## SbAs$_{3}$ (space group R-3m)
LAK results
calculated band-gap energy: 0.00 eV

## 3R-ZrCl$_{2}$, free-standing 2D crystal, 3 monolayers
HSE06@PBE results
calculated band-gap energy: 1.40 eV

## YIn$_{3}$As$_{2}$Br$_{6}$ (space group Fmmm)
WC results
calculated band-gap energy: 0.00 eV

## hexagonal CdS, (11-20) surface, film thickness 10.3 Å
PW91 results
calculated band-gap energy: 1.76 eV
observed: bulk CdS (P63mc): band gap = 2.4 eV (295 K)

## ordered Hg$_{0.5}$Zn$_{0.5}$F$_{2}$ (space group Cmmm), (100) surface, film thickness 10.5 Å
LDA results
calculated band-gap energy: 1.29 eV

## InAl$_{2}$P$_{2}$As (space group Imm2)
GGA-PBE results
calculated band-gap energy: 1.25 eV

## PdNiSi$_{4}$ (space group R-3m), (11-20) surface, film thickness 5.9 Å
GGA-PBEsol results
calculated band-gap energy: 0.00 eV

## WSn$_{2}$ (space group P6$_{2}$22), (0001) surface, film thickness 7.5 Å
r²SCAN results
calculated band-gap energy: 0.00 eV

## Al$_{5}$GaAs$_{4}$Sb$_{2}$ (space group Cm)
r²SCANh results
calculated band-gap energy: 1.84 eV

## SnGe2SiO8 (space group P-1)
HSE06@PBE results
calculated band-gap energy: 3.67 eV

## YScInN$_{3}$ (space group Imm2)
HSE03 results
calculated band-gap energy: 2.05 eV

## SnGeSi$_{4}$ (space group Imm2), (010) surface, hydrogen-terminated film, 8.0 Å thick
GGA-PBEsol results
calculated band-gap energy: 0.79 eV